First-principles data

DFT-r2SCAN run on Sr₃AuSi₅ in P-62m finished: magnetization M = 0.00 μB per atom
r2SCAN+rVV10 run on TaAu₂(21-31) in P6/mmm finished: surface energy per unit area = 2.25 J/m^2
DFT-r2SCAN run on Sr₅Nb₄O₁₅ in P321 finished: ΔHf = -3.21 eV per atom
r2SCAN+U run on K₅CuO₂(O₂) in C2/c finished: ρ = 2.73 g cm⁻³
DFT-r2SCAN run on CaRh₂As₂(105) in I4/mmm finished: surface energy per unit area = 0.60 J/m^2
HSE06 with independent particles, at long wavelengths run on karrooite (MgTi₂O₅), wavelength: 193 finished: HSE06 independent-particle refractive index in the long-wavelength limit = 2.03, long-wavelength birefringence in the independent-particle approximation with HSE06 bands = 0.093; vs experiment: refractive index 2.19 (at 589 nm, middle principal value)
r2SCAN+U+rVV10 run on Fe₂Sb₄O(CO₂)₄F₂₄ in C2 finished: site magnetic moment (max.) = 3.78 μB, magnetisation μ0M = 0.00 T, magnetic energy difference ΔE = E_other − EFM (lowest-energy other order) = -164 meV per magnetic atom
Boltzmann equation in PET-MAD, on a structure that the potential relaxed and DFT didn't run on NaCu3HfSe4 in P-43m, temperature: 300 finished: wave-like tunneling fraction of κL at 300 K from the Boltzmann transport equation with a machine learning potential = 12.80 %, relative contribution of four-phonon processes to the scattering of heat-carrying modes at 300 K, from the Boltzmann transport equation with a machine-learned potential = 13.6 %, phonon mean free path at 50% cumulative lattice thermal conductivity at 300 K (BTE, machine-learning potential) = 13.2 nm, MLIP lattice thermal conductivity in the a direction at 300 K from the phonon BTE = 1.05 W/(m·K), κph,b (300 K, MLIP + BTE) = 1.05 W/(m·K), κL along c at 300 K (MLIP-BTE) = 1.05 W/(m·K)
DFT-r2SCAN run on Zr₂BS(10-14) in R-3m finished: work function = 3.57 eV
DFT-r2SCAN run on CrVWO₆ in P4₂nm finished: mean atomic volume = 10.4 Å3/atom
DFT-HSE06 run on Sc2S3 in C2/m finished: computed minimum direct band gap = 1.75 eV; vs experiment: Sc2S3 (Fddd): band gap 2.78 eV
r2SCAN+U+rVV10 run on shcherbinaite (V₂O₅), temperature: 300 finished: lattice thermal conductivity along the most conductive direction at 300 K (dispersion-corrected r2SCAN+U) = 10.9 W/(m·K), average lattice thermal conductivity of the isotopically pure crystal at 300 K (BTE, r2SCAN+U) = 7.05 W/(m·K), r2SCAN+U BTE 4ph share of heat-carrying phonon scattering at T = 300 K = 12.0 %, r2SCAN+U BTE phonon MFP at 50% thermal conductivity accumulation at 300 K = 15.6 nm, BTE-calculated LTC along the a axis at 300 K using r2SCAN+U = 6.49 W/(m·K), κ_lat,b (300 K, BTE, r²SCAN+U) = 10.89 W/(m·K); vs experiment: thermal conductivity 4.4 W/(m K) (298 K)
DFT-HSE06 run on Be₂Nb₂O₇ in C2/c finished: ΔHf = -2.62 eV per atom
r2SCAN+rVV10 run on Pb4Bi3 in R-3 finished: computed energy gap = 0.00 eV
DFT-r2SCAN run on YC in Cm finished: magnetization M = 0.04 μB per atom
Boltzmann equation in r2SCAN+U run on ZrW₃O₈ in Pm-3m, temperature: 300 finished: mean relative phonon linewidth at 300 K (BTE, r2SCAN+U) = 1.49 %, proportion of κ_lat due to intermode phonon tunnelling at 300 K (Boltzmann transport, r²SCAN+U) = 3.86 %
the bands' velocities (r2SCAN, with PBEsol's spin-orbit correction) run on Hf₂PbB in P6₃/mmc, spin-orbit: if heavy finished: ħω_p (r²SCAN) = 4.03 eV
Meep, on r2SCAN with the gap of HSE06 run on SrLa₂Se₄ in I-42d finished: extinction ratio of the wire-grid polariser at a wavelength of 248 nm = 55.5 dB, wire-grid transmittance T at λ = 248 nm = 40 %
DFT-r2SCAN run on Li₆₃Al₈N₈ in P3m1 finished: second-highest principal plasma energy divided by the highest = 1, flat-surface solar absorptance = 8 %, light transmittance τv of a layer of thickness 10 nm under daylight illumination = 80 %, plasmonic quality factor −ε1/ε2 at 800 nm = 14.67, optical reflectance for 800 nm light = 97 %, ΔR between polarizations at 800 nm = 1 points
DFT-r2SCAN run on Hf₃Al₃C₅ in P6₃/mmc finished: K0 = 213 GPa
DFT-PBEsol run on La₂Si₂N₄S in P2₁ finished: ρ = 5.16 g cm⁻³, energy relative to competing phases = 85 meV atom⁻¹
DFT-r2SCAN run on Y₂Mg₂Zn₁₅(01-15) in R-3m finished: surface energy per unit area = 1.16 J/m^2
r2SCANh run on Cs₄TlZr₇Ti₄Nb₇O₄₂ in P1 finished: mean atomic volume = 17.1 Å3/atom
r2SCAN+rVV10 run on Li₄La₅Se₇ in P-3m1 finished: ΔHf = -1.94 eV per atom
evGW0 run on InAlSe₃ in Cm finished: computed energy gap = 2.29 eV
DFT-r2SCAN run on Sr₁₈NiTi₆Ge₂O₃₆ in Fmmm finished: mean atomic volume = 13.3 Å3/atom
DFT-r2SCAN run on Ca₂Ta₂O₇ in P2₁ finished: ρ = 6.55 g cm⁻³, energy relative to competing phases = -9 meV atom⁻¹, energy of cohesion = 6.96 eV per atom
DFT-r2SCAN run on LiBa₂C₃F(201) in P4/mbm finished: surface energy per unit area = 0.70 J/m^2
r2SCAN+rVV10 run on Sb₄TeSe₅ in P2₁/m finished: ΔHf = -0.25 eV per atom
r2SCAN+U run on Mg10Ni9O21 in P-3c1 (remark: the magnetic order is undecided) finished: site magnetic moment (max.) = 1.68 μB, magnetisation μ0M = 0.31 T, magnetic energy difference ΔE = E_other − EFM (lowest-energy other order) = -31.8 meV per magnetic atom
DFT-r2SCAN run on Ti5B4C3 in P-3m1 finished: r2SCAN square-wire resistivity ρ (w = 8 nm, T = 300 K) = 40.8 micro-ohm cm
DFT-r2SCAN run on MnGaO₃ in Pmma finished: ρ = 5.21 g cm⁻³, energy relative to competing phases = 11 meV atom⁻¹, energy of cohesion = 4.99 eV per atom